Computed values

We ran HSE06 ΔSCF on r²SCAN+rVV10 geometries on a C atom (in C3H9NSi; bonded to 3 H and N; one of 2 alike) of the adsorbed product of the step O-SiMe2(NMe2)* + H → O-SiMe(NMe2)* + CH4 (earlier: SiMe2(NMe2)2 binds at O-H and loses NMe2 as HNMe2) on α-cristobalite SiO2 (101) with silanol number α_OH = 4.9 nm⁻² (single silanols) (θ = 0.61 nm⁻²) (remark: not checked against measurements; the product may have lower forms) and found that its C 1s binding energy shift relative to C bonded to 3 H and one N in gas-phase SiMe2(NMe2)2 is 0.22 eV. We ran PBEsol ΔSCF on r²SCAN+rVV10 geometries on a C atom (in C2H5; bonded to 2 H and C, and to Al of the surface) of reacted GaEt3 (split into C4H10Ga (on Al and O) and C2H5 (on Al)) on bare α-Al2O3(0001) (coverage 0.73 per nm²) (remark: not checked against measurements; other products may be lower) and found that its core-level C 1s binding-energy shift (relative to C bonded to 2 H, C and Ga in gaseous GaEt3) is -1.39 eV. When a C atom (bonded to 3 H and C) of intact adsorbed BuSH on Ru(0001) (clean surface) (θ = 0.99 nm⁻²) is calculated with r²SCAN ΔSCF on r²SCAN+rVV10 geometries (remark: not checked against measurements; at best metastable, as a reacted form is lower; the hole is probably overscreened in this small cell), the core-level C 1s binding-energy shift (relative to C bonded to 3 H and C in gaseous BuSH, after adding the adsorbate-free surface's work function) is -0.82 eV and the final-state (screening) part of the C 1s shift (relative to C bonded to 3 H and C in gaseous BuSH, after adding the adsorbate-free surface's work function) is -1.62 eV. We ran r²SCAN ΔSCF on r²SCAN+rVV10 geometries on a C atom (in C3H7Cl2Si; bonded to 3 H and C) of reacted Si(nPr)Cl3 (split into C3H7Cl2Si (on O) and Cl (on Mo)) on O(2×1)/Mo(110) with threefold-hollow adsorption at θ_O = 0.5 (θ = 0.89 nm⁻²) (remark: not checked against measurements; other products may be lower) and found that its core-level C 1s binding-energy shift (relative to C bonded to 3 H and C in gaseous Si(nPr)Cl3, after adding the adsorbate-free surface's work function) is -1.17 eV, its initial-state part of the C 1s shift (relative to C bonded to 3 H and C in gaseous Si(nPr)Cl3, after adding the adsorbate-free surface's work function) is 0.39 eV and its final-state (screening) part of the C 1s shift (relative to C bonded to 3 H and C in gaseous Si(nPr)Cl3, after adding the adsorbate-free surface's work function) is -1.56 eV. When a C atom (in C4F5; bonded to 2 F and C, and to O of the surface) of reacted hexafluorobutadiene (split into C4F5 (on Hf and O) and F (on Hf)) on pristine monoclinic HfO2(-111) (θ = 0.76 nm⁻²) is calculated with HSE06 ΔSCF on r²SCAN+rVV10 geometries (remark: not checked against measurements; other products may be lower), the C 1s binding energy minus that of C bonded to 2 F and C in gaseous C4F6 is 0.56 eV. When a C atom (in C4F6; bonded to 2 C and F; one of 2 alike) of reacted hexafluorobutadiene (inserted into a surface Ge-Si bond) on Si0.5Ge0.5(100)-(2×1), with one H on each dimer atom (coverage 0.82 per nm²) is calculated with HSE06 ΔSCF on r²SCAN+rVV10 geometries (remark: not checked against measurements; one random arrangement of the alloy; other products may be lower; less sure, as electrons probably drifted into a level that the hole pulls down), the core-level C 1s binding-energy shift (relative to C bonded to 2 C and F in gaseous C4F6) is -2.36 eV. We ran r²SCAN ΔSCF on r²SCAN+rVV10 geometries on a C atom (in C3H9Si; bonded to 3 H and Si) of reacted SiMe3Cl (split into C3H9Si (on W) and Cl (on W)) on W(110) (clean surface) (θ = 0.88 nm⁻²) (remark: not checked against measurements; other products may be lower) and found that its C 1s core-level shift (CLS) referenced to C with 3 H and one Si as neighbors in the free chlorotrimethylsilane molecule, with the adsorbate-free substrate's work function added is -1.49 eV, its initial-state part of the C 1s shift (relative to C bonded to 3 H and Si in gaseous SiMe3Cl, after adding the adsorbate-free surface's work function) is 0.88 eV and its final-state (screening) part of the C 1s shift (relative to C bonded to 3 H and Si in gaseous SiMe3Cl, after adding the adsorbate-free surface's work function) is -2.37 eV. When a C atom (bonded to 3 H and N; one of 8 alike) of intact adsorbed Ti(NMe2)4 on bare Si(100), with buckled dimers (p(2×2)) (coverage 0.85 per nm²) is calculated with r²SCAN ΔSCF on r²SCAN+rVV10 geometries (remark: not checked against measurements; partly dissociated, with a bond stretched by over 18%), the C 1s photoemission binding-energy shift ΔE_b from the C site bonded to 3 H and N in an isolated TDMAT molecule is -0.08 eV, the initial-state part of the C 1s shift (relative to C bonded to 3 H and N in gaseous Ti(NMe2)4) is 1.67 eV and the final-state (screening) part of the C 1s shift (relative to C bonded to 3 H and N in gaseous Ti(NMe2)4) is -1.75 eV. When a C atom (in C6H14NSi; bonded to 3 H and C; one of 4 alike) of reacted SiH3(NiPr2) (split into C6H14NSi (on Ir) and 3 × H (on Ir)) on bare Ir(111) (coverage 0.98 per nm²) is calculated with RPBE ΔSCF on r²SCAN+rVV10 geometries (remark: not checked against measurements; other products may be lower; the hole is probably overscreened in this small cell; a charge-transfer final state, so the main line may lie higher), the work-function-corrected C 1s BE shift (adsorbate-free surface Φ added) relative to C bonded to 3 H and C in gas-phase SiH3(NiPr2) is -0.09 eV. When a C atom (bonded to 3 H and C; one of 2 alike) of intact adsorbed acetone on clean TiN(100) (θ = 0.86 nm⁻²) is calculated with r²SCAN ΔSCF on r²SCAN+rVV10 geometries (remark: not checked against measurements; the hole is probably overscreened in this small cell), the core-level C 1s binding-energy shift (relative to C bonded to 3 H and C in gaseous acetone, after adding the adsorbate-free surface's work function) is -3.49 eV and the final-state (screening) part of the C 1s shift (relative to C bonded to 3 H and C in gaseous acetone, after adding the adsorbate-free surface's work function) is -2.30 eV.